First-principles data

Task: estimate the r2SCAN+rVV10 result for AuSbSe (Pmn2_1).
Answer: unscreened intraband plasma energy 2.82 eV, unscreened plasma energy (minimum over polarisation directions) 2.34 eV, lowest plasmon excitation energy 16.42 eV, solar absorptivity of the opaque material 51 %, luminous transmittance T_lum for a 10 nm thin film 27 % and bandwidth of hyperbolic dispersion 0.00 eV

Q: What does r2SCAN+rVV10 give for Y4SiTe2S (P2/m)?
A: The unscreened intraband plasma energy is 3.50 eV, the unscreened plasma energy (minimum over polarisation directions) is 2.48 eV, the lowest plasmon excitation energy is 16.31 eV, the solar absorptivity of the opaque material is 60 %, the luminous transmittance T_lum for a 10 nm thin film is 48 % and the bandwidth of hyperbolic dispersion is 0.38 eV.

Task: estimate the DFT (r2SCAN) result for AlPdCu2 (F-43m).
Answer: unscreened intraband plasma energy 8.80 eV, lowest plasmon excitation energy 15.33 eV, −ε′/ε″ (633 nm) 4.0, solar absorptivity of the opaque material 19 %, luminous transmittance T_lum for a 10 nm thin film 53 % and interband ε2 averaged over 800–2500 nm 1.9

Q: What does DFT (r2SCAN) give for Ir3La2Si (R-3m)?
A: The unscreened intraband plasma energy is 4.54 eV, the unscreened plasma energy (minimum over polarisation directions) is 4.15 eV, the lowest plasmon excitation energy is 14.46 eV, the −ε′/ε″ (633 nm) is 0.03, the solar absorptivity of the opaque material is 41 % and the luminous transmittance T_lum for a 10 nm thin film is 22 %.

Q: What does DFT (r2SCAN) give for Ir7Ca4As6 (Im-3m)?
A: The unscreened intraband plasma energy is 2.12 eV, the lowest plasmon excitation energy is 17.60 eV, the solar absorptivity of the opaque material is 50 %, the luminous transmittance T_lum for a 10 nm thin film is 27 % and the interband ε2 averaged over 800–2500 nm is 23.

Q: What does DFT (r2SCAN) give for Ti3Pd12Al (P4/mmm)?
A: The unscreened intraband plasma energy is 2.30 eV, the unscreened plasma energy (minimum over polarisation directions) is 1.62 eV, the lowest plasmon excitation energy is 21.04 eV, the −ε′/ε″ (633 nm) is 0.04, the solar absorptivity of the opaque material is 37 % and the luminous transmittance T_lum for a 10 nm thin film is 12 %.

Task: estimate the DFT (r2SCAN) result for AgMgLa4 (P4/mmm).
Answer: unscreened intraband plasma energy 3.45 eV, unscreened plasma energy (minimum over polarisation directions) 2.89 eV, lowest plasmon excitation energy 10.45 eV, −ε′/ε″ (633 nm) 0.45, solar absorptivity of the opaque material 36 % and luminous transmittance T_lum for a 10 nm thin film 25 %

Q: What does DFT (r2SCAN) give for PdCoV2 (P4/mmm)?
A: The unscreened intraband plasma energy is 4.39 eV, the unscreened plasma energy (minimum over polarisation directions) is 4.29 eV, the lowest plasmon excitation energy is 11.90 eV, the −ε′/ε″ (633 nm) is 0.00, the solar absorptivity of the opaque material is 37 % and the luminous transmittance T_lum for a 10 nm thin film is 14 %.

Q: What does DFT (r2SCAN) give for La5RhZn4 (P4/mmm)?
A: The unscreened intraband plasma energy is 3.53 eV, the unscreened plasma energy (minimum over polarisation directions) is 2.64 eV, the lowest plasmon excitation energy is 11.63 eV, the −ε′/ε″ (633 nm) is 0.05, the solar absorptivity of the opaque material is 38 % and the luminous transmittance T_lum for a 10 nm thin film is 21 %.

Q: What does DFT (r2SCAN) give for Al12Ti (Im-3)?
A: The unscreened intraband plasma energy is 4.28 eV, the lowest plasmon excitation energy is 15.95 eV, the −ε′/ε″ (633 nm) is 0.57, the solar absorptivity of the opaque material is 24 %, the luminous transmittance T_lum for a 10 nm thin film is 9 % and the interband ε2 averaged over 800–2500 nm is 91.

Q: What does DFT (r2SCAN) give for In4PdRh2 (I4/mmm)?
A: The unscreened intraband plasma energy is 5.54 eV, the unscreened plasma energy (minimum over polarisation directions) is 4.44 eV, the lowest plasmon excitation energy is 11.77 eV, the solar absorptivity of the opaque material is 40 %, the luminous transmittance T_lum for a 10 nm thin film is 38 % and the bandwidth of hyperbolic dispersion is 0.00 eV.

Q: What does DFT (r2SCAN) give for BaSn2 (I41/amd)?
A: The unscreened intraband plasma energy is 2.93 eV, the unscreened plasma energy (minimum over polarisation directions) is 2.44 eV, the lowest plasmon excitation energy is 10.65 eV, the solar absorptivity of the opaque material is 49 %, the luminous transmittance T_lum for a 10 nm thin film is 38 % and the bandwidth of hyperbolic dispersion is 0.00 eV.